Computed values

Task: estimate the HSE06 hybrid DFT result for the (11-20) surface of LaAlSi2 (P-3m1) (4.2 Å film).
Answer: calculated energy band gap 0.00 eV

Q: What does HSE06 hybrid DFT give for the (110) surface of MgHgTe2 (I-42d) (6.8 Å film)?
A: The conduction band minimum below the vacuum level is 3.53 eV.

Q: What does r2SCAN meta-GGA give for a neutral Ag vacancy defect in tetragonal AgPd6Sb (P4/mmm) (32-atom host supercell)?
A: The near-Fermi-level density of states (DOS, window half-width ≈ 0.4 eV) is 0.783 states/eV per atom.

Task: estimate the HSE06 hybrid DFT result for In2Al3GaAs4Sb2 (P1).
Answer: directionally averaged hole effective mass (harmonic mean) 0.173 mₑ and energy of mixing ΔE_mix (reference states: InAl2As2Sb and InGa2As2Sb, both in space group Cm) -2.071 meV/atom

Task: estimate the r²SCAN+rVV10+SOC result for cubic RhRuHf2 (110) (Fm-3m) (9.1 Å slab).
Answer: E_vac − EF 4.43 eV

Task: estimate the DFT (PBEsol) result for a neutral W vacancy in NbWMo6 (P4/mmm) (32-atom cell).
Answer: near-Fermi-level density of states (DOS, window half-width ≈ 0.4 eV) 0.630 states/eV per atom

Task: estimate the optB88-vdW result for a neutral S-on-Se antisite in Mo3S5Se (P3m1) (36-atom cell, from the pure elements) (remark: doubtful: it includes the strain energy of another functional's geometry).
Answer: formation energy -0.91 eV

Q: What does mBEEF give for cubic ZnIrMnTi (110) (F-43m) (4.2 Å slab) (remark: doubtful)?
A: The E_vac − EF is 4.24 eV.